When the (101) surface of Pd5Cu4 (I4/mmm) (13.4 Å film) is calculated with WC (remark: doubtful: it includes the strain energy of another functional's geometry), the surface formation energy is 2.02 J/m^2.
We ran r²SCAN+SOC on C2In2TaTi3(11-20) surface (P3m1) (7.8 Å film) (remark: doubtful: it includes the strain energy of another functional's geometry) and found that its surface formation energy is 2.38 J/m^2.